Calculations on a W vacancy in a stack of amorphous HfO2 between W(110) electrodes with 6.2 more O per nm² (electrode termination layer at interface 1, bonded to 2 O and 6 W atoms, sheet density 8.8×10¹³/cm²) with LAK (remark: one site in one model; includes a wider rearrangement of the stack; not checked against measurements) yield a formation energy at the electrode's Fermi level (against bcc W) of 0.41 eV.

Calculations on one H2 molecule in vitreous ZrO2 (diffusion bottleneck of a single cell, in an Zr4O4 ring, centered 0.8 Å from the closest atom of the guest-free glass, closest contact d(H–O) = 1.92 Å) with transition-state theory on r²SCAN+rVV10 (remark: not checked against measurements; a learned potential made the glass; bonds of the glass change; for the intact gas, which may also react with the glass; uncertain by an order of magnitude or more; a real film may be far more permeable) yield a log10 of the permeability in mol/(m s Pa) (that cell's, dilute gas, 25 °C) of -50.1, a log10 of the permeability in mol/(m s Pa) (that cell's, dilute gas, 200 °C) of -36.7 and a log10 of the permeability in mol/(m s Pa) (that cell's, dilute gas, 400 °C) of -29.9.

With GGA-PBEsol, we obtain for HfO2 in the orthorhombic Pbcn structure with 6.25% Y and 6.25% Ta substitution on the cation sublattice (σ = 0, single SQS configuration, Hf28Y2Ta2O64) (remark: not checked against measurements) an energy relative to the polar Pca21 phase of 58.0 meV per formula unit.

Calculations on the gas-phase dissociation ZrCl2(NH2)2⁻ → ZrCl2(NH2) + NH2⁻ with ωB97M-V//ωB97X-D3(BJ) (remark: not checked against measurements) yield a dissociation energy at 0 K of 4.07 eV.

Calculations on a C atom (bonded to H, 2 C and Zr; one of 5 alike) of intact adsorbed ZrCp(NMe2)3 on adsorbate-free (111) surface of CoSi2 with Si/Co/Si as its top three atomic layers (adsorbed at a surface density of 0.91 × 10¹⁴ per cm²) with r²SCAN on r²SCAN+rVV10 geometries yield a Bader charge of C (ground state) of -0.14 e and a range of the initial-state C 1s shifts over the like atoms (highest less lowest) of 0.07 eV.

Calculations on the reactant complex of the gas-phase ligand exchange SiH3N(CH3)2 + Al(CH3)3 → SiH3CH3 + Al(N(CH3)2)(CH3)2 (calculated as a singlet) with PW6B95-D3(BJ)//ωB97X-D3(BJ) (remark: not checked against measurements) yield an enthalpy at 298 K relative to the separated reactants of -91.6 kJ/mol.

With RPBE on r²SCAN geometries, we obtain for gold on the aluminum site in Al3Sc in Pm-3m (element-rich limits at μ_i = μ_i(pure element) or where a vacancy formation energy reaches zero, other compounds neglected) (remark: not checked against measurements) a solution energy (Al-rich, Au from bulk Au) of -0.71 eV and a solution energy (Sc-rich, Au from bulk Au) of -1.29 eV.

With r²SCAN ΔSCF, we obtain for C on O's site next to C on O's site in HfZrO4 in Pc (polar orthorhombic phase, Hf and Zr in alternate (001) planes, charge 0, on the O site with 2 Hf at 2.12 to 2.24 Å and 2 Zr at 2.15 to 2.26 Å and the O site with 2 Hf at 2.13 to 2.25 Å and 2 Zr at 2.13 to 2.26 Å, atom: Zr with 5 O at 2.05 to 2.28 Å and 2 C at 2.18 to 2.19 Å, 2.2 Å from the defect) (remark: such values missed their lab check, which had only other elements) a core-level Zr 3d binding-energy shift (relative to the perfect crystal) of -1.72 eV, an initial-state part of the Zr 3d shift (relative to the perfect crystal) of -1.32 eV and a final-state (screening) part of the Zr 3d shift (relative to the perfect crystal) of -0.40 eV.

With DD-PBE0, we obtain for the Cl-for-O substitution in amorphous In-Zn oxide with 5 In to every 1 Zn (at the position of a host O atom formerly bound to In (2.10 Å), In (2.11 Å) and In (2.15 Å)) (remark: a learned potential made the glass; not checked against measurements; one site in one model; may include the glass's own relaxation; includes a lasting rearrangement of the glass) a transition level below conduction band (+1/-1) of -1.35 eV.

With HSE06 on r²SCAN geometries, we obtain for an In atom (bonded to 6 O; 3.83 Å from the defect) at interstitial H (charge +1; as a hydroxyl; nearest metals Ga at 2.4 Å, In at 2.5 Å, Ga at 2.5 Å, Zn at 2.6 Å and Ga at 2.9 Å) in amorphous In-Ga-Zn-O (In:Ga:Zn = 2:2:1) (remark: such values missed their lab check, which had only other elements; a learned potential made the glass) a quadrupole coupling C_Q of ¹¹⁵In of 245 MHz.

With scalar-relativistic r²SCAN, we obtain for the Al + Rb system (two neutral atoms in free space) (lowest potential curve found, separated-atom asymptote set to zero) (remark: not checked against measurements) an interaction energy (1.1 Å apart) of 73.46 eV, an interaction energy (1.2 Å apart) of 51.39 eV, an interaction energy (1.3 Å apart) of 35.81 eV, an interaction energy (1.4 Å apart) of 24.98 eV, an interaction energy (1.5 Å apart) of 17.53 eV and an interaction energy (1.6 Å apart) of 12.41 eV.

Calculations on the etch step (*Si)SiF3 + HCl(g) → *SiH + SiClF3(g) (HCl breaking the last Si-Si back bond; once the site has reacted with 2 HF) on Si(100)-(2×1):H with one H on each dimer atom (lateral cell area of 1.18 nm²) with HSE06-D3(BJ)//r²SCAN+rVV10 (remark: not checked against measurements; other bonds change too; the product probably lies well above its usual form) yield a reaction energy (from the separated reactants to the separated products) of 0.10 eV.

Calculations on interstitial F next to interstitial F in alpha-quartz SiO2 in P3221 (charge -1, spin 1/2, about C1 symmetry, nucleus: Si with 4 O at 1.60 to 1.66 Å, 1.66 Å from the atom with the most spin) with PBEsol on HSE06 geometries (remark: this charge is never the stable one; HSE06, which gave the structure, may spread the hole too far; the isotropic part lacks core polarization) yield an isotropic ²⁹Si hyperfine coupling a of 15.6 MHz and an axial ²⁹Si hyperfine coupling b (A∥ = a + 2b) of -1.03 MHz.

Calculations on an O atom (neighbours Ga at 1.85 Å (which has 4 O), Ga at 1.90 Å (5 O), Ga at 1.99 Å (4 O); H at 2.21 Å; 2.22 Å from the defect) at interstitial H (charge -1; as H on metal; nearest metals Ga at 1.6 Å, Ga at 1.7 Å, Ga at 2.5 Å, Ga at 2.6 Å and Ga at 3.2 Å) in amorphous-phase Ga2O3 with r²SCAN (remark: not checked against measurements; a learned potential made the glass; usually not the lowest form at this charge; without the cell's charged background, about 0.2 eV higher per unit of positive charge; with the core hole its sign may differ) yield an initial-state O 1s binding-energy shift (relative to its element's mean in the defect-free film) of -0.17 eV and an initial-state O 1s binding-energy shift (relative to the same atom without the defect) of -0.64 eV.

Calculations on nitrogen on the phosphorus site in GaP (charge state 0, 1×10²⁰ defects per cm³) with PBEsol (partly with r²SCAN force constants) + T-matrix and Boltzmann transport (remark: the same calculation in r2SCAN missed its lab check) yield a lattice thermal conductivity at 200 K of 108 W/(m K), a lattice thermal conductivity at 400 K of 51.3 W/(m K) and a lattice thermal conductivity at 600 K of 32.3 W/(m K).

With HSE06 on r²SCAN geometries, we obtain for an O atom (bonded to 2 In and 1 Ga; to 1 In and 2 Ga without the defect; 2.29 Å from the defect) at an O vacancy holding one H (charge +1; as H on metal; the missing O was bonded to 1 In and 2 Ga; nearest metals Ga at 1.8 Å, In at 1.9 Å, Ga at 2.2 Å, Ga at 3.6 Å and Ga at 3.7 Å) in amorphous In-Ga-Zn-O (In:Ga:Zn = 1:2:1) (remark: such values missed their lab check; a learned potential made the glass; includes a lasting rearrangement of the glass) a quadrupole coupling C_Q of ¹⁷O of 5.23 MHz.

Calculations on the reaction [C5H4N]* + HfCp2Me2 → Me* + [C5H4N]Hf(C5H5)2Me* (HfCp2Me2 = bis(cyclopentadienyl)dimethylhafnium) at a full inhibitor layer of pyridine (bound by pyridine → C5H4N* + ½ H2; 4.7 per nm²) on bare (110) face of tungsten (lateral cell area: 1.48 nm²) with r²SCAN+rVV10 (remark: not checked against measurements) yield a reaction energy (from the separated reactants to the adsorbed products) of 1.39 eV.

With B2GP-PLYP-D3(BJ)//ωB97X-D3(BJ), we obtain for the gas-phase dissociative ionization e⁻ + AlCl(OiPr) → AlCl + OiPr⁺ (rearranged) + 2 e⁻ (remark: not checked against measurements) a thermochemical threshold energy at 0 K of 8.55 eV.

With r²SCAN, we obtain for substitutional Ni on the Ru site at the [001](110) unstable stacking fault in RuAl in Pm-3m (remark: this method probably overstates the magnetism) a Bader charge of Ni (on the site nearest the fault plane) of -0.99 e, a distance from Ni to its nearest atom (on the site nearest the fault plane) of 2.455 Å, a Bader charge of Ni (far from the fault) of -1.05 e and a distance from Ni to its nearest atom (far from the fault) of 2.577 Å.

Calculations on antimony on the aluminum site in Al7BN8 in Cm (ordered-alloy cell, site 4b, N coordination number 4, mean interatomic distance to these N atoms 1.90 Å) with G0W0@r²SCAN + r²SCAN relaxation energies (remark: the host's gap may be too narrow; not converged with the cell's size; not checked against measurements) yield a transition level above valence band (0/-2) of 4.81 eV.

Calculations on a free-standing (101) film of 6 cation layers cut from tetragonal (P42/nmc) HfO2 (indexed on a 3.6 × 3.6 × 5.2 Å cell, bare, doped with 2 Y for Hf and 1 O vacancy per 45 Å² cell, dopants in the second cation layer) with one-shot HSE06 on r²SCAN+rVV10 orbitals and geometries (remark: the same calculation in r2SCAN+rVV10 missed its lab check; the doped film is only metastable; the doped film is only metastable with the dopants in the middle) yield a segregation energy from the film's middle (negative if favorable) of -0.501 eV per Y.

Calculations on the gas-phase reaction SnCl3(NHEt) → SnCl3(NH2) + C2H4 with PBE0-D3(BJ) (remark: not checked against measurements) yield an activation enthalpy at 298 K (one step) of 260.6 kJ/mol and an activation entropy at 298 K and 1 bar (one step) of 9 J/(mol K).

Calculations on P-4m2 Si3Ge with 7.5×10²⁰ Ga atoms/cm³ occupying 6.25% of the Ge positions (chemically ordered alloy, periodic neutral impurities, r2SCAN lattice of the undoped host, spin-orbit coupling neglected) with r²SCAN (remark: the same calculation in HSE06 missed its lab check) yield an optical effective mass (undoped host with as many holes in rigid bands) of 0.344 m_e and a unscreened plasma energy (undoped host with as many holes in rigid bands) of 1.74 eV.

Calculations on the electron-attachment-induced cleavage of vapor-phase RuOF4 into neutral RuF4 and the atomic oxygen anion with PBE0-D3(BJ)//ωB97X-D3(BJ) (remark: not checked against measurements) yield a thermochemical threshold energy at 0 K of 1.82 eV.

Calculations on the Si(OSiH3)2(NH2)-NHSiH3 + F⁻ reaction in water (Si–N cleavage, silicon oxynitride cluster model) (1 M etchant, 3 more waters treated explicitly, associative channel) with PBE0-D3(BJ)/SMD//B3LYP-D4 (remark: this method missed its lab check; the change with temperature is unreliable; ωB97M-V's Si-N barriers are far below those from measured etch rates) yield a log10 of the Eyring rate per bond in s⁻¹ (80 °C, 1 mol/L of etchant) of -2.1.

With ωB97M-V//ωB97X-D3(BJ), we obtain for gaseous V(NMe2)4 (name: tetrakis(dimethylamido)vanadium) a V 3d share of the orbital emptied by vertical ionization of 93 %, a C 2p share of the orbital emptied by vertical ionization of 4 % and a root-mean-square radius of the orbital emptied by vertical ionization of 1.1 Å.

With r²SCAN with semicore states, we obtain for a Zn atom (bonded to 4 O at 1.93 to 2.03 Å) in amorphous In-Ga-Zn-O (In:Ga:Zn = 5:1:6) (defect-free, melt-quenched sample 1) (remark: such values missed their lab check; a learned potential made the glass) a quadrupole coupling C_Q of ⁶⁷Zn of -14.1 MHz.

Calculations on the gas-phase dissociation CdBr⁺ → Cd + Br⁺ with ωB97M-V//ωB97X-D3(BJ) (remark: not checked against measurements) yield a dissociation energy at 0 K of 4.85 eV.

Calculations on intact Zn–O bond near the amorphous Al2O3/amorphous InGaZn4O7 interface (0.2 Å into the amorphous Al2O3 from interface 1, total charge 0, reaction: Zn-O + H2 → Zn-H + H-O) with RPBE + transition-state theory with a kT/h prefactor (remark: one path at one site in one model; not checked against measurements) yield a log10 of the zero-point-corrected forward rate per second (at 125 °C) of -6.5, a log10 of the zero-point-corrected forward rate per second (at 400 °C) of 1.7, a log10 of the zero-point-corrected reverse rate per second (at 125 °C) of 9.9 and a log10 of the zero-point-corrected reverse rate per second (at 400 °C) of 11.4.

With GGA-PBEsol, we obtain for wurtzite Al0.67Sc0.33N doped with 8.33% Ga on the cation sites ((0001) film, equibiaxial strain +1%, one SQS realization, cell contents Al28Sc16Ga4N48) (remark: not checked against measurements) a longitudinal sound speed along c at open circuit of 8.04 km/s.

With r²SCAN-D4//ωB97X-D3(BJ), we obtain for the dissociation of PdF3 into PdF2 and F in the gas phase (remark: not checked against measurements; a ground state's spin is unsure) a bond dissociation energy at 0 K of 2.38 eV.

Calculations on the reactant complex of the gas-phase ligand exchange Pt(CH2CHCH2)2 + AlCl3 → Pt(CH2CHCH2)Cl + Al(CH2CHCH2)Cl2 (singlet) with PBE0-D3(BJ)//ωB97X-D3(BJ) (remark: not checked against measurements) yield an enthalpy at 298 K relative to the separated reactants of -99.8 kJ/mol.